We ran HSE06 hybrid DFT on TlAsO4 (thallium(III) arsenate) [I-4, tetragonal] and found that its computed direct gap E_g^dir is 3.89 eV, its crystal density is 4.84 g/cc and its signed distance to the hull of all other phases (positive above) is 55 meV per atom.

We ran HSE06+D3 on AsHfI [Pmmn, orthorhombic] and found that its computed direct gap E_g^dir is 0.82 eV, its crystal density is 7.63 g/cc and its signed distance to the hull of all other phases (positive above) is 136 meV per atom.

When AcFrHf2O6 [Pmn21, orthorhombic] is calculated with HSE06 hybrid DFT, the computed direct gap E_g^dir is 4.84 eV.

We ran HSE06 hybrid DFT on NpO6Rb2Sc [Fm-3m, cubic] and found that its computed direct gap E_g^dir is 2.85 eV.

We ran r2SCAN+rVV10 on HfN2Sr [P63/mmc, hexagonal] and found that its computed direct gap E_g^dir is 1.35 eV.

We ran HSE06 hybrid DFT on K3TeF [Pm-3m] and found that its computed direct gap E_g^dir is 3.37 eV.

We ran r2SCAN meta-GGA on BaGaH5 [P63mc, hexagonal] and found that its computed direct gap E_g^dir is 3.15 eV.

We ran HSE06 hybrid DFT on Bi2CdS3Cl2 [C2/m] and found that its computed direct gap E_g^dir is 2.20 eV.